Simulation summary

MoBr(ads) on the mixed Mo–Si termination of tetragonal MoSi₂(110) by r2SCAN+rVV10//rev-vdW-DF2 (remark: the same calculation in rev-vdW-DF2 missed its lab check) → formation energy, ΔE_form, using solid Mo, HBr gas and H₂ gas as references -0.37 eV